{"compound": "C monomer on Ru(10-10)", "method": "GGA-PBEsol", "adatom–Ru bond length (shortest) at the most stable site [Å]": 1.96, "adatom z coordinate at its ground-state site, with the clean surface's topmost atom at z = 0 [Å]": 0.68, "atoms-in-molecules (AIM) charge at the lowest-energy site [e]": -0.67, "absolute Hirshfeld spin moment of the adatom at its most stable site [Bohr magnetons]": 0.00}